Q: What does r²SCAN give for tetragonal Ca(AsF6)2 (space group No. 122)?
A: The mean electron effective mass is 1.20 m_e.